{"compound": "FeS (ferrous sulfide)", "space_group": "Cmme, #67", "method": "r²SCAN+rVV10", "mean Bader basin volume V_Bader of Fe [Å^3]": 11.8, "mean Bader basin volume V_Bader of S [Å^3]": 24.9}